Zr2ScFe2Cu (I4mm) by LDA (remark: doubtful: it includes the strain energy of another functional's geometry) → energy of mixing from Sc3Fe2Cu and Zr3Fe2Cu in the P4/mmm structure -19.97 meV/atom